DFT-r2SCAN run on MoNbV in Imma finished: interband contribution to ε2 at 3 eV = 22, interband contribution to ε2 at 5 eV = 16